Simulation summary

crystal	space group	system	theory	remark	result
YSc2In2N5 (yttrium scandium indium nitride)	No. 44	ε_biax = +0.8% in the (001) plane	GGA-PBEsol	-	average volume per atom 12 Å^3/atom
intermetallic CaCdZn10	No. 191	-	GGA-PBE	doubtful	average DOS within approximately ±0.4 eV of the Fermi level 0.367 states/eV per atom